DFT results

Compound, Symmetry, System, Method, Remark, Formation energy [eV]
Ba2Ga3Sn, #25, "neutral Ba vacancy (next to 10 Ga and 2 Sn), 24-atom supercell, referenced to the pure elements", r2SCAN+SOC, -, 3.1
Ti4GaSiC2, P-6m2, "neutral Ti-on-Ga antisite, 32-atom cell, from the pure elements", GGA-PBEsol, -, 1.6
Ge2Bi2S2Te3, #160, "neutral Te vacancy (next to 3 Ge), 36-atom supercell, referenced to the pure elements", r²SCAN, doubtful: it includes the strain energy of another functional's geometry, 2.4
PbBi2Po4, #166, "neutral native Bi interstitial, 28-atom supercell, referenced to the pure elements", r2SCAN+rVV10, -, 1.8
Ti2Ni2Sn, P42/mnm, "neutral Sn vacancy, 40-atom cell, from the pure elements", optPBE-vdW, doubtful: it includes the strain energy of another functional's geometry, 2.8
CaScHf2N4, #74, "neutral Hf vacancy (site 2 of 2), 32-atom supercell, referenced to the pure elements", HSE, doubtful: it includes the strain energy of another functional's geometry, 6.9
Ca2HfIr3, P63/mmc, "neutral Hf vacancy, 36-atom cell, from the pure elements", r²SCAN, -, 3.6
ordered InAs0.2Sb0.8, #8, "neutral antisite In on the Sb sublattice (site 3 of 4), 30-atom supercell, referenced to the pure elements", SevenNet-0 (machine-learned potential), -, 0.8
Ru3CoNiAl5, #99, "neutral N interstitial defect, 40-atom supercell, referenced to the pure elements", PET-OMAD-S (machine-learned potential), -, 1.1
Ca2Pt4Zn3Ga, #115, "neutral antisite Ga on the Pt sublattice (site 1 of 3), 30-atom supercell, referenced to the pure elements", AM05, doubtful: it includes the strain energy of another functional's geometry, 0.8
V3W2Al, P4/mmm, "neutral V-on-Al antisite, 24-atom cell, from the pure elements", vdW-DF3-opt1, doubtful: it includes the strain energy of another functional's geometry, 0.6
MgSn5, P-62m, "neutral Sn vacancy (next to 2 Mg and 10 Sn), 36-atom cell, Mg-rich", SevenNet-0 (machine-learned potential), -, 0.1